Q: What does PBE+D4 give for trigonal InGa3Te4 (space group P3m1) (under uniaxial strain of -1% in the [1-100] direction) (remark: doubtful: the gap is so narrow that the bands may be crossed or inverted)?
A: The calculated smallest direct gap is 0.329 eV.